r2SCAN+D3(BJ) gives trigonal TiLi2I6 in P-31m, trigonal a formation energy of -1.34 eV per atom.
DFT (r2SCAN) predicts that SnCd3Se4 in I4/mmm (-1% biaxial strain in the (001) plane) has a calculated band gap of 0.00 eV.